Calculated properties

GaNi2Ca (space group P63/mmc) | DFT-PBEsol | density of states within about 0.2 eV of the Fermi level: 0.600 states/eV per atom | shear modulus (Hill average): 33.15 GPa | Young's modulus (Hill average): 86.16 GPa | elastic constant C11: 177.3 GPa | elastic constant C12: 82.68 GPa | elastic constant C13: 22.67 GPa
C49 HfGe2 | rev-vdW-DF2 | density of states within about 0.2 eV of the Fermi level: 0.262 states/eV per atom
NbWTiC3 (space group P3m1), on the lattice of NbWSiC3 | WC | density of states within about 0.2 eV of the Fermi level: 0.445 states/eV per atom
Ca2Zn3 (space group Immm) | DFT-PBEsol | density of states within about 0.2 eV of the Fermi level: 0.579 states/eV per atom | shear modulus (Hill average): 25.87 GPa | Young's modulus (Hill average): 65.22 GPa | Drude plasma energy (mean over directions): 4.819 eV | resistivity times mean free path, ρλ (mean over directions): 13.12 10⁻¹⁶ Ω m² | Poisson's ratio (Hill average): 0.260
PtZrSi2 (space group R-3m) | MS2 | density of states within about 0.2 eV of the Fermi level: 0.234 states/eV per atom | mean Fermi velocity: 6.001 10⁵ m/s
In5NAs4 (space group R3m) | DFT (r2SCAN) | density of states within about 0.2 eV of the Fermi level: 0.071 states/eV per atom
Ni5Sc (space group F-43m), under biaxial strain of +0.8% in the (111) plane | DFT (LDA) | density of states within about 0.2 eV of the Fermi level: 1.371 states/eV per atom | energy relative to the unstrained cell: 1.620 meV/atom | mean in-plane stress, positive in tension: 2.766 GPa
β-MoGe2 (space group I4/mmm), uniaxial ε_[100] = -3.6%, ε_⊥ = 0 | DFT-PBEsol | density of states within about 0.2 eV of the Fermi level: 0.260 states/eV per atom | mean Fermi velocity: 4.217 10⁵ m/s | energy relative to the unstrained cell: 21.53 meV/atom | uniaxial stress, positive in tension: -13.38 GPa
Ti3WIr2 (space group P4/mmm) | PBEsol+SOC | density of states within about 0.2 eV of the Fermi level: 0.722 states/eV per atom
CaZrP (space group P4/nmm) | hybrid DFT (HSE06) | density of states within about 0.2 eV of the Fermi level: 0.207 states/eV per atom
Rh2TiGe2 (space group I4/mmm) | TM | density of states within about 0.2 eV of the Fermi level: 0.569 states/eV per atom
WRbCs2Br6 (space group Fm-3m) | DFT (r2SCAN) | density of states within about 0.2 eV of the Fermi level: 1.413 states/eV per atom